DFT results

* WN (space group Pm-3m), Br trapped at a vacancy of N, Br next to 4 W and 8 N: RPBE on rescaled r2SCAN geometries (remark: not checked against measurements; the lowest interstitial has a host atom off its site, which may take a high barrier to reach; in the undisturbed crystal it would dissolve less, bind to vacancies much more strongly and perhaps move faster; the small cell strains the interstitial, raising its energy; the small cell strains the trapped impurity, raising its energy) interstitial Br–vacancy binding energy without zero-point correction (positive = attractive) 2.82 eV, Br–vacancy binding energy (relative to interstitial Br, positive for attraction, with r2SCAN ZPE correction) 2.82 eV
* tetragonal AlTi (space group P4/mmm), bound Br–vacancy pair, with the vacancy on the Ti site,, Br next to 4 Ti and 8 Al: RPBE on rescaled r2SCAN geometries (remark: not checked against measurements; run without spin, though r2SCAN would give the crystal moments) interstitial Br–vacancy binding energy without zero-point correction (positive = attractive) 3.38 eV, Br–vacancy binding energy (relative to interstitial Br, positive for attraction, with r2SCAN ZPE correction) 3.40 eV